First-principles data

formula & symmetry & system & method & remark & result \\
\hline
K$_2$PdO$_2$ & Cmc2$_1$ & - & r2SCAN & - & hole mass (harmonic mean over directions) 2.580 m_e \\
AuSn$_2$Sb & R-3m & (0001) biaxial strain, ε = +2% & r2SCAN & - & volume 26.1 Å³ per atom \\
HgPbF$_6$ & R-3 & - & PBEsol & doubtful & lowest optical phonon at the zone centre (negative if imaginary) 74.58 cm⁻¹; mean electronic relative permittivity 3.208; long-wavelength refractive index (mean over directions) 1.791 \\
MgCd$_3$S$_2$Te$_2$ & Pm & - & HISS+SOC & - & calculated smallest direct gap 1.725 eV; hole mass (harmonic mean over directions) 0.362 m_e \\
Ba2SrMnReO8 & R3m & - & PBEsol & - & formation energy -2.24 eV per atom \\
BAlIn$_2$N$_3$P & Amm2 & - & PET-OMat-S (machine-learned potential) & - & shear modulus (Hill average) 71.89 GPa; Young's modulus (Hill average) 182.8 GPa; highest zone-centre vibration of the computed cell 734.2 cm⁻¹; energy of mixing from BAl3N3P and BIn3N3P in the Amm2 structure 56.12 meV/atom; Poisson's ratio (Hill average) 0.271; Vickers hardness (empirical estimate) 10.86 GPa \\
Lu$_4$SnC$_2$Bi & P-6m2 & - & BEEF-vdW & - & volume 21.3 Å³ per atom \\
LaAgO & P4/nmm & - & r2SCAN & - & lowest optical phonon at the zone centre (negative if imaginary) 44.28 cm⁻¹ \\
Sr2CaAg & P4mm & - & r2SCAN & doubtful & mean Fermi velocity 3.390 10⁵ m/s \\
CuSeO$_3$ (copper selenite) & P-1 & - & r2SCAN+D3(BJ) & not the ground state; without LO-TO splitting & highest zone-center phonon 806 cm⁻¹ \\
ordered Si$_{0.5}$Ge$_{0.125}$Sn$_{0.375}$ & Cm & - & LDA & - & lowest optical phonon at the zone centre (negative if imaginary) 60.58 cm⁻¹ \\
Sr4CaTe5 & I4/mmm & - & r2SCAN+rVV10 & doubtful & electron effective mass 0.35 electron masses \\